crystal & symmetry & system & theory & remark & result \\
\hline
MgTi$_{3}$V$_{5}$O$_{16}$ (001) surface & P1 & outermost layer O (out of 3 O), subsurface V & r2SCAN & - & work function 6.58 eV \\
Zn0.743Sn0.257Se & F-43m & random alloy & r2SCAN & The cell didn't keep the structure that is given, since its atoms moved up to 1.4 Å from their sites and it was strained by 7%, so its values are those of a distorted form & enthalpy of mixing 16.6 meV atom⁻¹; regular-solution interaction parameter 0.174 eV per shared site; calculated density 5.25 g/cm³; volume in excess of the Vegard's law prediction -3.9 % \\
Sc$_{2}$Fe$_{3}$Si (10$\bar{1}$2) surface & P6$_{3}$/mmc & outermost layer Sc, subsurface 2 Fe, Sc and Fe & r2SCAN & - & outward shift δz of outer Sc atoms with respect to mid-slab -0.15 Å \\
lanthanum indate (10$\bar{1}$0) surface & P6$_{3}$/mmc & outermost layer InO$_{2}$, subsurface La$_{2}$O$_{2}$ & r2SCAN & - & γ$_{surf}$ 0.80 J m⁻² \\
A15 Nb$_{3}$Au (110) surface & - & outermost layer Au, subsurface Nb and, on the other side, outermost layer Nb, subsurface Nb and Nb & r2SCAN & - & mean surface excess energy per unit area 2.52 J m⁻²; mean direction-averaged surface stress (tensile positive) 2.1 N/m \\
C$_{10}$H$_{8}$CoN$_{6}$O$_{4}$S$_{2}$ (111) surface & P$\bar{1}$ & outermost layer H (out of CHN), subsurface H and C, from the bulk band edges & HSE06 & - & ionization potential 5.89 eV \\
K3Zr(SO4)F5·H2O & P21/c & (021) surface, ending in H (out of K2FH) over O (out of OF), K, H, F (out of OF), OF, KOF, OF, K2F (out of K2FH) and S, from the bulk band edges & r2SCAN & - & ionization potential 6.83 eV \\
YAl$_{7}$N$_{8}$ & Cm & N$_\text{i}$ & HSE06 & - & (3+/2+) triple donor level above the valence band 0.28 eV; (3+/2+) triple donor level below the conduction band 4.25 eV; (0/-) acceptor level above the valence band 2.37 eV; (0/-) acceptor level below the conduction band 2.16 eV; (-/3-) transition level above the valence band 4.34 eV; (-/3-) transition level below the conduction band 0.18 eV \\
GeIrSe & P21 & As on Se's site, site 2a at 0.15 0.75 0.62, in the growth that favours it most & r2SCAN with HSE06 band edges & - & energy of formation for net charge 0 with the electron chemical potential at the VBM 1.26 eV; energy of formation for net charge -1 with the electron chemical potential at the VBM 1.27 eV \\
orthorhombic tin selenide & Pnma & Br$_\text{Se}$ & HSE06 & further charges may be stable & (+/0) donor level above the valence band 1.04 eV; (+/0) donor level below the conduction band 0.00 eV \\
C7H4O3Pb & P21/c & - & r2SCAN+rVV10 & - & E$_{exfol}$ 14.1 meV/Å^2; layer exfoliation energy (ΔE$_{exf}$) 17 meV atom⁻¹; single-layer ionisation potential 5.22 eV \\
m-hafnium oxide & - & La$_\text{Hf}$–Si$_\text{Hf}$ center & PBE0 & the host may rearrange around La_Hf–Si_Hf(+2) & metastable (2+/+) double donor level above the valence band 0.72 eV \\